{"formula": "H₂O₂* dissociation to 2 OH* on Ir(111) with 1.9 ethylcyclopentadienyl (EtCp) per nm²", "case": "periodic surface cell of 1.61 square nanometres", "xc": "r2SCAN+rVV10//rev-vdW-DF2", "remark": "not checked against measurements", "reaction energy (each species adsorbed separately) [eV]": -2.62}
{"formula": "a-InZnO (In:Zn = 5:1)", "case": "O atom (bonded to 2 In and 2 Zn; 3.10 Å from the defect) at an O vacancy holding one H (charge +1; as H on metal; the missing O was bonded to 2 In and 1 Zn; nearest metals Zn at 1.9 Å, In at 2.2 Å, In at 2.6 Å, Zn at 2.7 Å and In at 3.3 Å)", "xc": "LAK on r2SCAN geometries", "remark": "such values missed their lab check; a learned potential made the glass; includes a lasting rearrangement of the glass", "quadrupole coupling C_Q of ¹⁷O [MHz]": -3.34}
{"formula": "amorphous mixed oxide of indium, gallium and zinc in the atomic proportions 2:1:1", "case": "In atom (neighbours O at 2.12, 2.15, 2.19, 2.21 and 2.38 Å; nearest metal In at 3.13 Å; 2.16 Å from the defect) at an O vacancy holding one H (charge 0; as H on metal; the missing O was bonded to 2 In and 1 Ga; nearest metals In at 1.7 Å, Ga at 2.0 Å, In at 2.2 Å, Zn at 3.8 Å and In at 3.9 Å)", "xc": "LAK on r2SCAN geometries", "remark": "a learned potential made the glass; it may ionize in a larger cell; this form is never the stable one in HSE06", "net s spin on the atom (in its PAW sphere) [electrons]": 0.064, "net p spin on the atom (in its PAW sphere) [electrons]": 0.050, "net d spin on the atom (in its PAW sphere) [electrons]": 0.007}
{"formula": "a-InGaO (In:Ga = 1:2)", "case": "Ga atom (bonded to 5 O; 3.68 Å from the defect) at interstitial H (charge -1; as a hydroxyl; nearest metals Ga at 2.4 Å, Ga at 2.5 Å, Ga at 2.5 Å, In at 2.9 Å and Ga at 3.2 Å)", "xc": "HSE06 on r2SCAN geometries", "remark": "such values missed their lab check; a learned potential made the glass; metals trap two of the electrons, and in HSE06 such forms are almost never as stable as charge +1; the sign means little, as η is near 1", "quadrupole coupling C_Q of ⁷¹Ga [MHz]": -15.0}